First-principles data

## RuCuAl2 (Cm)
HSE06 results
density of states within about 0.2 eV of the Fermi level: 0.128 states/eV per atom

## W₅TaAl₂ (P4̄m2, tetragonal)
r2SCAN+SOC results
density of states within about 0.2 eV of the Fermi level: 0.303 states/eV per atom

## TiCoSi (P4/nmm), at 15 GPa
HSE06 results
density of states within about 0.2 eV of the Fermi level: 0.541 states/eV per atom

## Ba2ZnCd (P4/mmm), on the lattice of Ba2ZnIn
HSE06 results
density of states within about 0.2 eV of the Fermi level: 0.683 states/eV per atom
mean Fermi velocity: 6.233 10⁵ m/s

## TaNbW₂C₃ (R3m, rhombohedral)
r2SCAN+SOC results
density of states within about 0.2 eV of the Fermi level: 0.428 states/eV per atom

## Ni₂Al (Cmc2₁, orthorhombic), at 10 GPa
PBEsol results
density of states within about 0.2 eV of the Fermi level: 0.710 states/eV per atom

## BaZn₃Al₄ (P4/mmm, tetragonal), on the lattice of CaZn3Al4
r2SCAN results
density of states within about 0.2 eV of the Fermi level: 0.274 states/eV per atom

## MoRu₃Al₂ (P4/mmm, tetragonal), on the lattice of MoRu3Si2
SG4 results
density of states within about 0.2 eV of the Fermi level: 0.670 states/eV per atom

## MgPd₂In₃ (P6/mmm, hexagonal)
r2SCAN results
density of states within about 0.2 eV of the Fermi level: 0.343 states/eV per atom

## Sc₂Ru₃Ga (Cmmm, orthorhombic)
WC results
density of states within about 0.2 eV of the Fermi level: 0.900 states/eV per atom

## CrGe₄ (Im3̄m, cubic)
HSE06 results
density of states within about 0.2 eV of the Fermi level: 0.401 states/eV per atom
spin polarisation near the Fermi level: 39.85 %
shear modulus (Hill average): 41.08 GPa
Young's modulus (Hill average): 102.8 GPa
elastic constant C11: 114.0 GPa
elastic constant C12: 46.19 GPa

## Ta₂Si (I4/mcm, tetragonal), +3% biaxial strain in the (001) plane, other dimensions held
HSE06 results
density of states within about 0.2 eV of the Fermi level: 0.382 states/eV per atom
energy relative to the unstrained cell: 44.72 meV/atom
mean in-plane stress, positive in tension: 14.22 GPa

## Dy₂CN₂O₂ (P3̄m1, trigonal)
MS0 results
density of states within about 0.2 eV of the Fermi level: 1.422 states/eV per atom
spin polarisation near the Fermi level: -100 %
largest spin moment on one atom: 4.757 μB

## ZrIrNiSi₂ (I4̄m2, tetragonal)
HSE06 results
density of states within about 0.2 eV of the Fermi level: 0.411 states/eV per atom
shear modulus (Hill average): 105.0 GPa
Young's modulus (Hill average): 270.1 GPa
elastic constant C11: 326.6 GPa
elastic constant C12: 151.0 GPa
elastic constant C13: 143.2 GPa

## Ru₃Al₅ (P6̄m2, hexagonal)
PBEsol results
remark: doubtful
density of states within about 0.2 eV of the Fermi level: 0.500 states/eV per atom

## TaV₂ (I4/mmm, tetragonal), on the lattice of ZrV2
LDA results
density of states within about 0.2 eV of the Fermi level: 1.515 states/eV per atom
mean Fermi velocity: 3.364 10⁵ m/s